Simulation summary

crystal & space group & system & method & remark & max. displacement of host atoms [Å] \\
\hline
hexagonal tin & No. 194 & neutral Sn self-interstitial, 32-atom cell & DFT-PBEsol & - & 2.142 \\
Hf3S5Te & - & neutral Hf vacancy (6-fold site) in a sheet, 27-atom cell & DFT-PBE & doubtful: a reported test of magnetic order or of stability may not show what is said of it & 1.094 \\